Computed values

Formula; Symmetry; Case; Method; Remark; Result
magnesium silver gallium telluride Mg₂AgGaTe₄; I4̄2m; +4.5% uniaxial strain along [001], other dimensions held; r²SCAN; -; theoretical minimum direct band gap 1.596 eV
Ti3N4; R-3m; -; vdW-DF-cx; doubtful: it includes the strain energy of another functional's geometry; ΔEf -1.48 eV/atom